Q: What does DFT-PBEsol give for a sheet of GeSSe (-1% biaxial strain in its plane)?
A: The avg. NN distance rNN is 2.454 angstrom, the distance between the outermost atomic planes is 2.929 angstrom, the shortest Ge–X distance (X in the first shell) is 2.419 angstrom and the maximum distance from Ge to its first-shell neighbors is 2.522 angstrom.

Task: estimate the PET-OMat-S (machine-learned potential) result for SmTe (space group P63/mmc) (started as NiAs type).
Answer: volume 31.6 A^3/atom

Q: What does DFT-HSE06 give for a freestanding sheet of BiSbI6?
A: The computed bandgap is 2.93 eV.

Q: What does DFT-PBEsol give for hexagonal ZrSiC2 (space group P6_3mc, no. 186)?
A: The length of lattice vector a is 3.285 angstrom, the cell parameter along the c axis is 11.23 angstrom, the calculated density is 4.535 g/cm3, the avg. NN distance rNN is 1.971 angstrom, the shortest C–X distance (X in the first shell) is 1.898 angstrom and the maximum distance from C to its first-shell neighbors is 2.111 angstrom.

Task: estimate the PET-OMat-S+D3(BJ) (machine-learned potential) result for monoclinic AlGaIn2N4 (space group Pc, no. 7) (under biaxial strain of -1.6% in the (001) plane).
Answer: volume 12.8 A^3/atom

Q: What does DFT-PBEsol give for tetragonal ZnRu2Ni (space group P4/mmm, no. 123)?
A: The calculated density is 10.72 g/cm3, the avg. NN distance rNN is 2.578 angstrom, the length of lattice vector a is 3.646 angstrom, the cell parameter along the c axis is 3.799 angstrom and the mean bond length between the Ru site and its 12 nearest neighbours is 2.615 angstrom.

Task: estimate the DFT-PBE result for InAl2PAs2 (space group Imm2) (+2.4% biaxial strain in the (010) plane).
Answer: lowest zone-center optical phonon frequency (negative if imaginary) 76.01 cm^-1

Task: estimate the DFT-PBE result for tetragonal ZrHfSi2O8 (space group I-4m2, no. 119) (under biaxial strain of -1% in the (110) plane).
Answer: perpendicular strain ε⊥ along the (110) normal 1.170 %

Q: What does MACE-MPA-0 (machine-learned potential) give for monoclinic Pt2SnTiS8 (space group C2/m, no. 12) (under biaxial strain of +1.2% in the (001) plane)?
A: The volume is 21.7 A^3/atom.

Task: estimate the DFT-PBEsol result for 2H-CoAgO2 ((0001) biaxial strain, ε∥ = +2.25%, ε⊥ = 0).
Answer: lowest zone-center optical phonon frequency (negative if imaginary) 47.16 cm^-1

Task: estimate the rev-vdW-DF2 result for Sc2Ge2Te5 (space group P-3m1) (at 6 GPa) (remark: doubtful: the gap is so narrow that the bands may be inverted).
Answer: hole effective mass (harmonic mean over directions) 0.234 mₑ

Q: What does DFT-r2SCAN give for rhombohedral TiZrPb2O6 (space group R3m, no. 160) (under biaxial strain of +0.5% in the (0001) plane)?
A: The me* is 1.51 mₑ.